First-principles data

| crystal | symmetry | method | remark | highest phonon wavenumber at q = 0 (without LO–TO splitting) [cm^-1] |
|---|---|---|---|---|
| SnHfO3 | R3m | r2SCAN | without LO-TO splitting | 598 |
| AlBN<sub>2</sub> | P-4m2 | PBEsol | without LO-TO splitting | 940 |